{"compound": "CoSi₂(111) (Si-terminated)/Ru(0001) CSL interface with Ti in place of Co", "system": "most compressed Co site, 0.86 nm² per solute atom, 7:13 surface-cell supercell match, 5.2° in-plane twist, strain of 2% and 2% applied to Ru", "method": "r2SCAN", "remark": "not checked against measurements; an idealized interface, with no sites tried inside the Ru; the solute relaxes over 1 Å off that site", "segregation energy from its most stable form, off the lattice sites beside an empty Co site, in bulk CoSi2 (negative if bound) [eV]": -0.52}
{"compound": "Zr substituting for Co at the coincidence interface of Si-terminated CoSi2(111) with Ta-terminated WC-type TaN(0001)", "system": "one solute atom per 0.86 nm², matched at 7:12 surface cells, rotated by 10.9°, TaN strained by -2.2% and -2.2%", "method": "r2SCAN", "remark": "not checked against measurements; an idealized interface, with no sites tried inside the TaN", "segregation energy from its most stable form, off the lattice sites beside an empty Co site, in bulk CoSi2 (negative if bound) (most stable site) [eV]": -2.24}